Calculated properties

1. α-AlF3(01-12) at its fivefold site, top Al atom (originally bonded to 5 F) carrying 2 CO, 1.92 nm² cell: r2SCAN+rVV10 (remark: a state may be metastable) q$_{Bader}$(Al) 2.63 e, total net charge on the ligands (Bader) -0.01 e, Δz of the Al atom (positive outward) 0.26 angstrom, shortest bond length between the Al atom and the surface 1.75 angstrom, number of bonds still linking the Al atom to the surface 4
2. cubic boron nitride, Al interstitial ($\mathrm{Al_{i}}$): r2SCAN meta-GGA (remark: the guest may have taken a host atom's site; may be far off, from a poor partition) Q$_{Bader}$(Al), q = +3 2.52 e, Q$_{Bader}$(Al), q = +1 2.51 e, Q$_{Bader}$(Al), q = 0 2.50 e, Q$_{Bader}$(Al), q = -1 2.50 e
3. zinc blende gallium antimonide in F-43m, Al-on-Ga substitution ($\mathrm{Al_{Ga}}$): r2SCAN+rVV10 Q$_{Bader}$(Al), q = 0 1.84 e
4. monoclinic gallium oxide, Al interstitial ($\mathrm{Al_{i}}$): r2SCAN meta-GGA Q$_{Bader}$(Al), q = +3 2.60 e
5. Al-for-N substitution in the TiN(001)/a-HfO$_{2}$/TiN(001) stack, at interface 1, 2.6 Å from the electrode's outer plane, bonded to 5 Ti, 8.6×10¹³ per cm²: HSE06 hybrid DFT (remark: one site in one model; the defect moves or rebonds away from this site) Bader partial charge of Al 2.50 e
6. indium gallium zinc oxide in R3m, Al-on-Zn substitution ($\mathrm{Al_{Zn}}$): r2SCAN meta-GGA Q$_{Bader}$(Al), q = +1 2.57 e
7. bare amorphous Al2O3, top Al atom (originally bonded to 3 O) carrying 1 CH3COO (the surface has 1 H on its O atoms), 1.11 nm² cell: r2SCAN+rVV10 (remark: one patch of a glass that a learned potential made) q$_{Bader}$(Al) 2.58 e, total net charge on the ligands (Bader) -0.88 e, Δz of the Al atom (positive outward) 0.14 angstrom, shortest bond length between the Al atom and the surface 1.71 angstrom, number of bonds still linking the Al atom to the surface 3
8. AlOF in amorphous form, top Al atom (originally bonded to 4 F and 2 O) carrying 2 HCOO (the surface has 2 F fewer), after surface restructuring, in a cell of 1.39 nm²: r2SCAN+rVV10 (remark: a state may be metastable; one site of one small amorphous model) q$_{Bader}$(Al) 2.62 e, total net charge on the ligands (Bader) -1.73 e, Δz of the Al atom (positive outward) 0.02 angstrom, shortest bond length between the Al atom and the surface 1.81 angstrom, number of bonds still linking the Al atom to the surface 4
9. zircon-type hafnium silicate, Al interstitial ($\mathrm{Al_{i}}$): r2SCAN meta-GGA (remark: the guest may have taken a host atom's site; may be far off, from a poor partition) Q$_{Bader}$(Al), q = -1 2.57 e, Q$_{Bader}$(Al), q = -3 2.40 e
10. clean GaAs(110), reaction Al (adatom) + Ga (top layer) → Al (top layer) + Ga (adatom) (incorporation of an adatom), 1.35 nm² cell: r2SCAN+rVV10 (remark: includes a rearrangement of the surface) Bader charge of the Al atom (as an adatom) 0.80 e, Bader charge of the Al atom (in the top layer) 1.75 e
11. cubic indium phosphide in F-43m, Al-on-In substitution ($\mathrm{Al_{In}}$): r2SCAN+rVV10 Q$_{Bader}$(Al), q = 0 2.19 e
12. alpha-calcium fluoride, Al-on-Ca substitution ($\mathrm{Al_{Ca}}$): r2SCAN meta-GGA Q$_{Bader}$(Al), q = +1 2.64 e, Q$_{Bader}$(Al), q = -1 1.10 e